DFT results

We ran DFT-r2SCAN on C54 TiSi2(001) with 8.3 C atoms per nm², deposited at random and annealed (mean of 2 samples, 157 Å² surface cell, with a the shortest axis and c the longest) (remark: the bare face reconstructs in this cell) and found that its mean Si-C bond length at the interface with the substrate, added-atom bonds only is 1.86 Å and its mean Ti-C bond length at the interface with the substrate, added-atom bonds only is 2.28 Å.
When C54 TiSi2(001) under a thin melt-quenched SiC layer (layer of 45 atoms per nm², mean of 2 samples, 157 Å² surface cell, with a the shortest axis and c the longest) is calculated with DFT-r2SCAN (remark: a learned potential made the layer; the bare face reconstructs in this cell), the mean Si-C bond length at the interface with the substrate, added-atom bonds only is 1.90 Å, the avg. Si-Si bond length (added atom to substrate) is 2.53 Å, the mean Ti-C bond length at the interface with the substrate, added-atom bonds only is 2.35 Å and the mean Ti-Si bond length at the interface with the substrate, added-atom bonds only is 2.73 Å.